Computed values

| Compound | Symmetry | System | Method | Remark | Result |
|---|---|---|---|---|---|
| Bi$_{2}$InTe$_{4}$ | R$\bar{3}$m | - | DFT (LDA) | doubtful: it includes the strain energy of another functional's geometry | formation energy -0.21 eV per atom |
| Al$_{2}$Pd$_{8}$Sb(100) surface | C2/m | t$_{film}$ = 19.8 Å | hybrid DFT (HSE06) | - | work function 4.51 eV |
| Ni$_{7}$Pt$_{3}$(110) surface | Pmm2 | t$_{film}$ = 4.2 Å | DFT-PBEsol | - | surface energy 2.08 J/m² |
| Nb2Ni | P4/nmm | - | hybrid DFT (HSE06) | - | density of states within about 0.4 eV of the Fermi level 0.697 states/eV per atom |
| HfTe5 | Cm | sheet, 2 layers | rVV10 | doubtful | electron affinity 4.67 eV |
| Ga$_{2}$Mn$_{2}$Si(0001) surface | P$\bar{3}$m1 | t$_{film}$ = 14.9 Å | DFT (r2SCAN) | - | theoretical band gap 0.00 eV |
| Pb4CdS5 | Immm | (100) surface, 8.2 Å film | rev-vdW-DF2 | doubtful: it includes the strain energy of another functional's geometry | surface energy 0.49 J/m² |
| PtNiO$_{3}$ | R$\bar{3}$ | Cl$_{O}$, on 1 of 24 sublattice sites | DFT (r2SCAN) | not the ground state | net spin moment of the cell 15 μB; largest spin moment on one atom 1.637 μB |